PbNi2Cl6 [P-31m] by DD-RSH-CAM → largest atomic spin magnetic moment 1.801 μ_B
C10H8Cl2CuI2N2 [P-1] by PBEsol → largest atomic spin magnetic moment 0.535 μ_B
La2NiVO6 [R-3], pressurized to 4.5 GPa by r2SCAN+rVV10 → largest atomic spin magnetic moment 1.632 μ_B
iron(III) oxychloride (FeOCl) [P2/c] by BEEF-vdW → largest atomic spin magnetic moment 3.721 μ_B